First-principles data

[PBE] Ta2VB6 (R-3m): DOS within ~0.4 eV of E_F = 0.405 states/eV per atom